Simulation summary

| crystal | space group | functional | modulus of rigidity (G) [GPa] | Young modulus [GPa] | Poisson coefficient | calculated density [g/cm3] | hydrostatic bulk modulus [GPa] | universal elastic anisotropy index |
|---|---|---|---|---|---|---|---|---|
| GaVO$_{3}$ | Pnma | r2SCAN+U | 92.9 | 241 | 0.30 | 5.63 | 194 | 0.43 |